Calculated properties

[HISS] zinc-blende gallium arsenide [No. 216], defect pair of a vacancy on the Ga sublattice and a C-for-As substitution (VGa–CAs), net magnetization 0 μB (q = 0), 1 μB (q = -1), metastable geometry for q = -1 (remark: the same atoms are lower as another defect; the pair isn't bound at some charges): mass-weighted displacement ΔQ between the charge states (0/-1) = 5.02 amu^½ Å, largest displacement of an atom between the charge states (0/-1) = 0.56 Å
[DFT (r2SCAN)] V_O–NH complex near the o-Hf0.5Zr0.5O2(100)/a-Al2O3 interface, at a depth of 0.7 Å in amorphous Al2O3 from interface 1 (remark: one site in one model; shallow levels aren't counted): stable charge with the Fermi level at the VBM of orthorhombic Hf0.5Zr0.5O2 = 2 e, stable charge with the Fermi level at the CBM of orthorhombic Hf0.5Zr0.5O2 = 0.00 e
[rev-vdW-DF2//r²SCAN+rVV10] H-terminated Si0.5Ge0.5(100)-(2×1) with one H per dimer atom, etch step (*Ge)(*GeH)(*Si)Si(OH) + H2O(g) + H2O(g) → (*Ge)(*Si)Si(OH)2 + *GeH2 + H2O(g) (H2O breaking the Si-Ge dimer bond, with a second H2O as the proton's relay), attack on the 2.46 Å bond of Si, initial distances to O, Si, Ge and Ge of 1.66, 2.36, 2.40 and 2.46 Å respectively, 1.22 nm² slab cell (remark: r2SCAN+rVV10 missed its lab check on barriers; one random arrangement of the alloy; the saddle may be that of another motion): activation barrier (from the adsorbed state) = 0.91 eV, transition-state energy (relative to the separated reactants) = 0.06 eV, reverse barrier (from the adsorbed products) = 1.16 eV
[optB86b-vdW on r²SCAN geometries] Ti (titanium) [No. 194], Cd diffusing by the vacancy mechanism, substitutional on the Ti site, paired with V_Ti (remark: not checked against measurements; a structure wasn't relaxed in its final electronic state): migration barrier (within the (001) plane) = 0.62 eV, upper bound on the migration barrier (in all three dimensions) = 0.72 eV, top of the highest hop in which the guest moves (above the lowest guest-vacancy pair) = 0.56 eV, solute-vacancy binding energy (positive if they attract) = 0.17 eV
[r²SCAN on r²SCAN+rVV10 geometries] isolated slab with 6 metal-atom layers built from bulk P21/c Hf0.5Zr0.5O2 in the (001) orientation, Hf and Zr in alternate planes, 2×1 cell, bare, doped with 1 Ta for Hf and 1 N for O per 53 Å² cell, dopants in the middle layers (remark: not checked against measurements; its sign can depend on which middle layer the dopants took): change on doping in the vacuum-level step (face with the higher vacuum level before doping minus face with the lower vacuum level before doping) = 0.21 eV
[HSE06 on r²SCAN geometries] gallium zinc oxide (amorphous, 1 Ga per 1 Zn), O atom (bonded to 3 Ga; 2.84 Å from the defect) at an O vacancy holding one H (charge -1; as H on metal; the missing O was bonded to 1 Ga and 3 Zn; nearest metals Ga at 1.8 Å, Zn at 2.6 Å, Zn at 2.6 Å, Zn at 2.7 Å and Ga at 2.8 Å) (remark: such values missed their lab check; a learned potential made the glass; metals trap two of the electrons; includes a lasting rearrangement of the glass): quadrupole coupling C_Q of ¹⁷O = 6.17 MHz
[PBEsol on r²SCAN geometries] W(110) loaded with 14.2 F per nm², starting from the bare surface, one impact of a neutral 25 eV Ar atom, θi = 0°, aimed at a spot 0.1 Å from the highest-lying W atom, trajectory line 1.27 Å from F lying 1.6 Å above the top and 1.48 Å from F lying 1.6 Å above the top, T = 0 K, evaluated at the force maximum on the projectile (remark: not checked against measurements; one trajectory, not a mean): potential energy (relative to the slab at rest and the projectile far away) = 13.39 eV
[r²SCAN+rVV10] OH-terminated α-cristobalite SiO2(101) bearing 4.9 single Si–OH groups per square nanometer, O atom (in C5H15N2O3Sn; bonded to C and O) of the adsorbed product of the step O-SnMe(NMe2)2* + O3 → O-Sn(NMe2)2(OOOMe)* (earlier: SnMe(NMe2)3 binds at O-H and loses NMe2 as HNMe2), areal coverage of 0.61 per square nanometer (remark: the product may have lower forms): bond length O-C = 1.43 Å, bond length O-O = 1.43 Å, height above the adsorbate-free surface's top heavy atom = 1.7 Å
[RPBE on r²SCAN+rVV10 geometries] (100)-oriented t-HfO2 (P42/nmc) between two iridium (110) electrodes shorted together, 8 cation monolayers, lattice of the polar phase, pc indices, fourfold axis in the plane, pointing along the polar phase's long axis, fcc Ir pseudomorphically strained to the film, abrupt interfaces, one domain (remark: not checked against measurements): energy relative to the same capacitor with a polar film = 44 meV per formula unit, part of the energy relative to the polar capacitor that comes from the two interfaces and the field = -0.39 J/m²
[DFT (r2SCAN)] a-InGaZnO (In:Ga:Zn = 3:1:1), O atom (bonded to 2 In, 1 Ga and 1 Zn; to 1 In, 1 Ga and 1 Zn without the defect; 3.69 Å from the defect) at an O vacancy holding two H (charge 0; as two H on metals; the missing O was bonded to 1 In and 2 Ga; nearest metals Ga at 2.0 Å, Ga at 2.2 Å, In at 2.7 Å, In at 3.4 Å and In at 3.6 Å) (remark: not checked against measurements; a learned potential made the glass; with the core hole its sign may differ): initial-state O 1s binding-energy shift (relative to its element's mean in the defect-free film) = -0.09 eV, initial-state O 1s binding-energy shift (relative to the same atom without the defect) = 0.11 eV
[PBE0-D3(BJ) on a saddle from the learned potential OrbMol-v2] homogeneous gas reaction CoCl2 + SiCl2 → Co(SiCl3)Cl (bond insertion) (remark: not checked against measurements; DFT didn't confirm this saddle): transition-state electronic energy relative to the separated reactants (quartet path) = -107.7 kJ/mol
[r²SCAN+rVV10] β-Si3N4(10-10) (4.5 NH2/nm², 4.5 NH/nm²) after F substitution of 3.0 NH2/nm², reaction NH2(surface) + HF(g) → F(surface) + NH3(g), A = 1.32 nm² per surface cell (remark: not checked against measurements): mean reaction energy (from zero up to this coverage) = -1.09 eV, mean reaction energy (from 1.5 per nm² up to this coverage) = -1.03 eV
[r²SCAN ΔSCF] indium zinc oxide (amorphous, 1 In per 3 Zn), Zn atom (neighbours O at 1.93, 1.96 and 1.96 Å; H at 1.84 Å; nearest metal In at 3.09 Å; 1.84 Å from the defect) at an O vacancy holding one H (charge +1; as H on metal; the missing O was bonded to 1 In and 3 Zn; nearest metals In at 1.8 Å, Zn at 2.1 Å, Zn at 2.2 Å, Zn at 2.2 Å and In at 3.3 Å) (remark: not checked against measurements; a learned potential made the glass; without the cell's charged background, about 0.2 eV higher per unit of positive charge): core-level Zn 2p binding-energy shift (relative to its element's mean in the defect-free film) = 0.22 eV
[LAK on r²SCAN geometries] a-InGaZnO (In:Ga:Zn = 1:1:2), Zn atom (bonded to 5 O; to 4 O without the defect; 3.70 Å from the defect) at an O vacancy holding one H (charge -1; as H on metal; the missing O was bonded to 1 Ga and 2 Zn; nearest metals Zn at 1.6 Å, Ga at 1.7 Å, Zn at 2.1 Å, Zn at 3.2 Å and Ga at 3.3 Å) (remark: such values missed their lab check; a learned potential made the glass; it may ionize in a larger cell; metals trap two of the electrons, and in HSE06 such forms are almost never as stable as charge +1): quadrupole coupling C_Q of ⁶⁷Zn = 9.5 MHz
[transition-state theory on HSE06-D3(BJ)//r²SCAN+rVV10 with a ωB97M-V cluster correction] 4H-SiC(0001), with one OH on each top Si atom, reaction O-H* + TiCl4 → O-TiCl3* + HCl (first ligand exchange), 0.98 nm² cell (remark: r2SCAN+rVV10 missed its lab check on barriers; a higher saddle may lie on the way; on the hexagonally stacked one of this polytype's two terraces): log10 of the rate constant of crossing the barrier in s⁻¹ (from the adsorbed state, 300 °C) = 4.4, log10 of the rate constant of crossing the barrier in s⁻¹ (from the adsorbed state, 400 °C) = 5.3
[DFT (r2SCAN)] amorphous In-Ga-Zn oxide (In:Ga:Zn = 10:1:1), In atom (bonded to 6 O; 3.31 Å from the defect) at an O vacancy with one H 3.1 Å away (charge -1; as H on metal; the missing O was bonded to 4 In; the metals nearest to the vacant site are In at 1.7 Å, In at 1.9 Å, In at 2.2 Å, In at 3.1 Å and In at 3.7 Å) (remark: not checked against measurements; a learned potential made the glass; it may ionize in a larger cell; metals trap two of the electrons, and in HSE06 such forms are almost never as stable as charge +1; without the cell's charged background, about 0.2 eV higher per unit of positive charge; with the core hole its sign may differ): initial-state In 1s binding-energy shift (relative to its element's mean in the defect-free film) = -0.26 eV, initial-state In 1s binding-energy shift (relative to the same atom without the defect) = -0.16 eV
[r²SCAN on HSE06 geometries] monoclinic zirconium dioxide, Ga-for-Zr substitution (GaZr), charge 0, spin 1/2, about C1 symmetry, nucleus: Zr with 7 O at 2.03 to 2.28 Å, 2.28 Å from the atom with the most spin (remark: a lower, rearranged state exists; the isotropic part lacks core polarization; in a test radical the isotropic part was over 25% off the all-electron value): axial ⁹¹Zr hyperfine coupling b (A∥ = a + 2b) = 0.61 MHz
[HSE06 on r²SCAN geometries] a-InGaZnO4 (cooling rate 270 K/ps), O atom (bonded to 1 Ga and 2 Zn; to 1 Ga and 3 Zn without the defect; 2.72 Å from the defect) at an O vacancy with one H 3.6 Å away (charge -1; as H on metal; the missing O was bonded to 2 In and 1 Ga; the metals nearest to the vacant site are Zn at 1.5 Å, In at 1.9 Å, Zn at 2.1 Å, Zn at 2.6 Å and Ga at 3.0 Å) (remark: such values missed their lab check; a learned potential made the glass; metals trap two of the electrons, and in HSE06 such forms are almost never as stable as charge +1; includes a lasting rearrangement of the glass): quadrupole coupling C_Q of ¹⁷O = 5.53 MHz
[r²SCAN+rVV10 with HSE06 band edges + a hydrogenic model with r²SCAN's band mass] Al2SbAs [No. 115], Na in an interstitial position (Na(i)), ordered alloy (remark: a lower state may be missing; spin-orbit coupling matters here, and is left out): transition level above valence band (+1/0) = 1.31 eV, transition level below conduction band (+1/0) = 0.02 eV
[HSE06 on r²SCAN geometries] amorphous In-Ga-Zn oxide (In:Ga:Zn = 2:3:1), O atom (neighbours In at 2.06 Å (which has 6 O), In at 2.09 Å (4 O), In at 2.12 Å (6 O); 3.33 Å from the defect) at an O vacancy with one H 4.0 Å away (charge 0; as H on metal; the missing O was bonded to 2 In and 2 Ga; the metals nearest to the vacant site are In at 1.7 Å, Zn at 1.8 Å, Ga at 2.2 Å, Ga at 3.2 Å and Ga at 3.6 Å) (remark: a learned potential made the glass; it may ionize in a larger cell; this form is never the stable one in HSE06): net s spin on the atom (in its PAW sphere) = 0.007 electrons, net p spin on the atom (in its PAW sphere) = 0.052 electrons
[r²SCAN on HSE06 geometries] silicon-I, defect pair of a Se substitutional and a B substitutional (SeSi–BSi), charge 0, spin 1/2, about Cs symmetry, nucleus: Si with 4 Si at 2.36 to 2.37 Å, 8.09 Å from the atom with the most spin (remark: probably depends on the cell's size; the isotropic part lacks core polarization): isotropic ²⁹Si hyperfine coupling a = -13.9 MHz, axial ²⁹Si hyperfine coupling b (A∥ = a + 2b) = -0.35 MHz
[hybrid DFT (HSE06)] zinc-blende ZnS, Ni in an interstitial position (Ni(i)) (remark: a lower state may be missing; this method missed its lab check on levels): emission width at 300 K (hole capture at charge 0) = 0.39 eV
[r²SCAN+rVV10] single Hf adatom at an A step (with a square microfacet) of Cu(111) (remark: the adatom is metastable, as it's lower once it enters or rearranges the surface): energy at the step's foot relative to the terrace = -1.156 eV
[r²SCAN+rVV10] (001)-oriented polar orthorhombic Hf0.5Zr0.5O2 (space group Pca2_1) between short-circuited (110)-oriented tungsten electrodes, 8 cation planes thick, ordered alloy, bcc W strained to fit the film, abrupt single-domain model, polarization counted from cubic fluorite, with Ta in place of the metal of the electrode's first plane at its top interface, polarized away from the top interface, at the interface that the polarization points away from (remark: not checked against measurements): areal density of contacts from the film's Zr to the electrode's Ta = 13.9 per nm², shortest length of contacts from the film's Zr to the electrode's Ta = 3.08 Å, mean length of contacts from the film's Zr to the electrode's Ta = 3.49 Å
[DFT (r2SCAN)] Pt2Si (diplatinum silicide) [No. 139], suspended (112)-oriented film, 1.43 nm in thickness,, 7-monolayer film, J ∥ [1-10], 300 K (remark: not checked against measurements): ballistic conductance per width (Fermi level shifted by -0.2 eV) = 7.18 G₀/nm, ballistic conductance per width (Fermi level shifted by -0.1 eV) = 7.44 G₀/nm, ballistic conductance per width (Fermi level shifted by +0.1 eV) = 7.25 G₀/nm, ballistic conductance per width (Fermi level shifted by +0.2 eV) = 6.98 G₀/nm
[DFT (r2SCAN)] zinc-blende ZnSe, defect pair of H in an interstitial position and a Cl-for-Se substitution (H(i)–Cl(Se)), charge 0, C2v symmetry, local vibrational mode: the 3rd highest of 4, a bend or wag of H across its bonds to Zn and Zn: isotope shift of the harmonic wavenumber (D in place of the defect's H) = -175.9 cm-1, harmonic H/D wavenumber ratio (D in place of the defect's H) = 1.400
[optB88-vdW//rev-vdW-DF2] NO adsorbed on Al/Cu-terminated θ-CuAl2(101) (remark: the same calculation in rev-vdW-DF2 missed its lab check on binding energies): harmonic free energy of adsorption at 10 Pa (200 °C) = -1.99 eV, harmonic free energy of adsorption at 10 Pa (300 °C) = -1.73 eV, harmonic free energy of adsorption at 10 Pa (400 °C) = -1.47 eV
[r²SCAN+rVV10] (111)-oriented polar orthorhombic Hf0.5Zr0.5O2 (space group Pca2_1) between short-circuited (0001)-oriented ruthenium electrodes, 6 cation planes thick, ordered alloy, hcp Ru strained to fit the film, abrupt single-domain model, polarization counted from cubic fluorite, with Ge in place of all the outermost cations at its top interface, polarized away from the top interface (remark: not checked against measurements): out-of-plane polarization in the film's middle as a share of the bulk's = 77 %
[hybrid DFT (HSE06)] CdMg3Te4 [No. 215], Cu in an interstitial position (Cu(i)), ordered alloy: distance from the Cu atom to its nearest neighbour, Te (charge +1) = 2.72 Å, distance from the Cu atom to its nearest neighbour, Cd (charge -1) = 2.52 Å
[DFT-LDA] bilayer of H-MoSeTe (Te-Mo-Se from the bottom) on H-MoSeTe (Se-Mo-Te from the bottom) sliding from AbA BcB to AbA CaC stacking, stacking written from the bottom layer up, anion sites capitalized (remark: not checked against measurements): 2D elastic constant C11 of one layer = 110.0 N/m, 2D elastic constant C12 of one layer = 22.2 N/m
[rev-vdW-DF2] RuO4 adsorbed on Ru(0001) precovered with 5.9 CH3 per nm², 1.02 nm² cell (remark: this method missed its lab check on clean surfaces; an adsorbed state may be short-lived; it may split as it lands): adsorption energy (negative if bound) = -3.79 eV
[hybrid DFT (HSE06)] V_O in a-Ga-Sn-O (Ga:Sn = 1:1), averaged over sites (remark: a learned potential made the glass; not checked against measurements): lowest single-hop barrier (charge +2, the vacancy moves) = 0.70 eV